Q: What does DFT (r2SCAN) give for MgAc₂SiAs (space group P4/nmm)?
A: The crystal density is 6.51 g/cc, the decomposition energy ΔEd (compound minus competing phases) is 40 meV per atom, the energy of cohesion is 4.24 eV atom⁻¹ and the DOS at the Fermi level is 0.71 per eV per atom.